First-principles data

| crystal | space group | system | method | remark | result |
|---|---|---|---|---|---|
| ruthenium (0001) bearing a complete H adlayer in the fcc positions | - | C atom (bonded to 3 H and C; one of 3 alike) of intact adsorbed (3-aminopropyl)triethoxysilane, adsorbed at an areal density of 0.63/nm² | RPBE ΔSCF on r2SCAN+rVV10 geometries | its lab check passed, but had no case like this; at best metastable, as a reacted form is lower | C 1s core-level binding energy relative to EF (calibrated against one experimental peak) 284.92 eV |
| single adatom of Ti at a step of type A (square microfacet) on Ir(111) | - | - | transition-state theory on r2SCAN+rVV10 | this method missed its lab check on barriers | edge-diffusion jump rate per path along the base of the step at 25 °C 2.9 s⁻¹; edge-diffusion jump rate per path along the base of the step at 100 °C 820 s⁻¹; edge-diffusion jump rate per path along the base of the step at 250 °C 510000 s⁻¹; edge-diffusion jump rate per path along the base of the step at 400 °C 1.8e+07 s⁻¹ |
| bare Ge(100) p(2×2) surface with tilted dimers | - | C atom (bonded to 3 H and C) of intact adsorbed EtCOOH, adsorbed at an areal density of 0.78/nm² | HSE06 ΔSCF on r2SCAN+rVV10 geometries | - | C 1s binding energy (referenced to the vacuum level of the adsorbate-free surface, calibrated to one measured line) 290.20 eV |
| α-aluminium oxide | #167 | F–Zr complex (F_O–Zr_Al), charge -2, atom: Al with 1 F at 1.81 Å and 5 O at 1.97 to 2.10 Å, 1.8 Å from the defect | HSE06 ΔSCF on r2SCAN geometries | such values missed their lab check, which had only other elements | Al 2p core-level shift relative to the perfect crystal -1.77 eV |
| otherwise bare InP(110) | - | reaction CH3* + H* → CH4(g) (recombinative desorption) at two bonded surface atoms (In-CH3 and P-H), 1.47 nm² surface cell | RPBE//r2SCAN+rVV10 | not checked against measurements | E_rxn to fully separated products -0.51 eV; reaction energy with products still adsorbed -0.39 eV; energy required to desorb the gaseous product -0.13 eV |
| CH3C(C)NCCHN* → CH3C(C)NC* + HCN* on the Al/Co-terminated CoAl(110) surface with 14.3 preadsorbed Al atoms/nm² | - | surface cell area 0.91 nm² | RPBE//rev-vdW-DF2 | not checked against measurements; an adsorbed state may be short-lived | reaction energy relative to isolated adsorbed species, without coadsorbate interactions 0.62 eV |
| solid Mn(C3HF4)(CO)5 (C3HF4 has SMILES FC(F)=[C-]C(F)F) | - | molecular crystal, sp. gr. P21/c, Z(primitive) = 4 | r2SCAN+rVV10//rev-vdW-DF2 | the same calculation in rev-vdW-DF2 missed its lab check on differences between like compounds; melting and decomposition are ignored | log10(p_vap/Pa) at -50 °C -4.6; log10(p_vap/Pa) at 0 °C -0.6; log10(p_vap/Pa) at 25 °C 0.9; log10(p_vap/Pa) at 50 °C 2.2; sublimation temperature at 1 Torr vapor pressure 321 K |
| reaction Ni(acac)2* → Ni(acac)* + acac* on Al-terminated Ni2Al3(10-11) | - | acac: acetylacetonate | rev-vdW-DF2 | this method puts whole depositions too far uphill | reaction energy relative to isolated adsorbed species, without coadsorbate interactions -1.46 eV |
| hydroxylated (101) surface of α-cristobalite SiO2, 4.9 OH nm⁻², all single silanols | - | reaction O-Mn(C5H5)* + H2O → O-Mn(OH)* + CpH (co-reactant's ligand exchange; following O-H* + MnCp2 → O-Mn(C5H5)* + CpH; the grafted Mn is bonded to one O and one OH of the surface), 1.63 nm² surface cell | RPBE//r2SCAN+rVV10 | not checked against measurements; the reference surface isn't in its lowest form; the reference surface relaxed to a lower form | adsorption energy prior to reaction, negative for binding -0.28 eV; reaction energy ΔE, separated reactants → separated products -0.08 eV; reaction energy from separated reactants to adsorbed products, before desorption -0.33 eV; energy required to desorb the gaseous product 0.25 eV |
| hydrolysis of the silicon-oxygen (Si-O) bond of the SiO2 model cluster Si(OSiH3)3-OH in water, promoted by NH4⁺ | - | 3 additional explicit water molecules, 1 M etchant, associative mechanism | r2SCAN-D4/SMD//B3LYP-D4 | this method missed its lab check; the change with temperature is unreliable | log10 k (Eyring, per bond, k in s⁻¹, 80 °C, 1 M etchant) -0.5 |
| reaction of TaI5 with H2O2 to form Ta(OOH)I4 and HI in the gas phase | - | - | transition-state theory with Eckart tunneling on ωB97M-V//ωB97X-D3(BJ) | this method missed its lab check on rates | log10 of the fraction of collisions leading to reaction at 100 °C (high-pressure limit) -8.2; log10 of the fraction of collisions leading to reaction at 200 °C (high-pressure limit) -7.7; log10 of the fraction of collisions leading to reaction at 300 °C (high-pressure limit) -7.3; log10 of the fraction of collisions leading to reaction at 400 °C (high-pressure limit) -6.9 |
| a single Co adatom on Cu(111) with Zr in a quarter of its top layer | - | - | RPBE | not checked against measurements; the adatom is metastable, as it's lower once it enters or rearranges the surface; functionals disagree on its spin; the added element's arrangement is assumed | surface migration energy by the hopping mechanism, easiest direction 0.347 eV; Ea (exchange mechanism, adatom with surface atom) 0.486 eV |
| rearrangement of adsorbed Ta(NH3)I5 to adsorbed Ta(NH2)(HI)I4 on the N-terminated (10-11) surface of ε-TaN | - | - | RPBE//rev-vdW-DF2 | the path may rise further; only an estimate, as no saddle converged; further bonds break past the saddle; the top lies below the separated reactants or products | activation energy (Ea) relative to the adsorbed reactant state 0.81 eV |
| Si0.5Ge0.5(100)-(2×1), with one Cl on each dimer atom | - | etch step (*Si)GeCl3 + Cl(g) → *Si• + GeCl4(g) (Cl• breaking the last Ge-Si back bond, from the Ge side; once the site has reacted with 2 Cl2), at a site where one Ge atom starts bonded to Cl at 2.17, Cl at 2.17, Cl at 2.17, Si at 2.52 Å, 1.22 nm² cell | HSE06-D3(BJ)//r2SCAN+rVV10 with a CCSD(T) cluster correction | this method missed its lab check on barriers; includes the strain of a crowded layer; one random arrangement of the alloy; semilocal DFT tends to lower or remove radicals' barriers; without the halogen atom's spin-orbit coupling | ETS − E_separated reactants 0.48 eV |
| the reactant complex of the gas-phase protolysis MoCp2Cl2 + HCl → MoCpCl3 + CpH | - | singlet | ωB97X-D3(BJ) | - | relative entropy at 298 K and 1 bar (vs. separated reactants) -142.5 J/(mol K); chlorine–hydrogen interatomic distance for the additional bond joining the reactants 2.05 Å; MBO of the extra Cl–H bond between the two reactants 0.14; sum of Hirshfeld charges on the atoms of the first reactant 0.10 e |
| α-AlF3(01-12) with an added AlF3 monomer | - | ligand transfer F* + Sn(acac)2 → acac* + SnF(acac), which hands acac to the added Al atom (originally bonded to 5 F), 1.92 nm² surface cell | RPBE//r2SCAN+rVV10 | not checked against measurements | ΔE_min of the bound states found relative to the separated reactants -0.53 eV |
| non-crystalline In–Ga–Zn oxide with [In]:[Ga]:[Zn] = 3:2:1 | - | O atom (bonded to 1 In, 1 Ga and 1 Zn at 1.82 to 2.31 Å), undefected host, quenched structure no. 5 | HSE06 on r2SCAN geometries | such values missed their lab check; a learned potential made the glass | nuclear quadrupole coupling constant C_Q of ¹⁷O 4.22 MHz |
| ordered Hf0.5Zr0.5O2 | #7 | W–H complex (W_Hf–H_i), μ_tot(q = -1) = 2 μB, μ_tot(q = -2) = 1 μB, q = -1 in a metastable atomic configuration | DD-r2SCAN | - | transition level ε(-1/-2) measured from the VBM 5.00 eV; transition level ε(-1/-2) measured down from the CBM 1.33 eV |
| gas-phase formation of CuCl and Al(CH3)2I from CuI and Al(CH3)2Cl via ligand exchange | - | - | collision-limit rate theory on PW6B95-D3(BJ)//ωB97X-D3(BJ) | not checked against measurements; no saddle was found, and the real rate may be far lower; the pair may be trapped as a complex | upper-bound log₁₀[k∞(100 °C)/(cm³ molec⁻¹ s⁻¹)] -17.7; upper-bound log₁₀[k∞(200 °C)/(cm³ molec⁻¹ s⁻¹)] -15.9; upper-bound log₁₀[k∞(300 °C)/(cm³ molec⁻¹ s⁻¹)] -14.8; upper-bound log₁₀[k∞(400 °C)/(cm³ molec⁻¹ s⁻¹)] -13.9 |
| C-type yttrium(III) oxide | - | Ca–Si complex (Ca_Y–Si_Y), charge -1, spin 1/2, on the Y site with 6 O at a mean 2.28 Å and the Y site with 6 O at a mean 2.28 Å, about C1 symmetry, nucleus: Ca with 6 O at 2.27 to 2.71 Å, part of the defect, 6.62 Å from the atom with the most spin | r2SCAN on HSE06 geometries | this charge is never the stable one | ⁴³Ca quadrupolar coupling constant CQ 3.96 MHz; site spin magnetisation (Voronoi-cell integration) 0.000 electrons |
| reaction of [Al(H2O)6]³⁺ with C6H15NO3 in water to yield [Al(C6H15NO3)(H2O)5]³⁺ and H2O | - | ligand, in any protonation state: triethanolamine | ωB97M-V/C-PCM//B3LYP-D4 with no outer waters | the same calculation in ωB97M-V/SMD missed its lab check | lg K for complex formation at 25 °C 16.1 |
| Lu-doped rutile TiO2 with 1 Lu replacing Ti and 1 interstitial H per 16 formula units | - | most favorable arrangement found, P1 symmetry, no external stress | HSE06 on r2SCAN+rVV10 geometries | not checked against measurements; the rutile cell can't hold a distortion that may lower it; 4f levels left out | theoretical VBM–CBM gap 3.49 eV |
| clean m-HfO2(-111) | - | surface O atom (bonded to 2 Hf, and to Si of the adsorbate; level with the adsorbate-free surface's top heavy atom) beside intact adsorbed SiH4, adsorbed at an areal density of 0.76/nm² | HSE06 ΔSCF on r2SCAN+rVV10 geometries | its lab check passed, but had no case like this; at best metastable, as a reacted form is lower | O 1s binding energy (referenced to the vacuum level of the adsorbate-free surface, calibrated to one measured line) 535.34 eV; binding energy offset of the oxygen 1s photoemission peak from the substrate's own peak -0.14 eV |
| Si-terminated C49-TiSi2(021) with one Ti atom 4.5 Å below the surface replaced by Rh | - | axis setting a < c < b | BEEF-vdW on rescaled rev-vdW-DF2 geometries | the same calculation in rev-vdW-DF2 missed its lab check on pure metals; the real surface would probably be partly covered by its own adatoms | E_sub (Rh replacing Ti, solid Rh and Ti as references) 1.68 eV |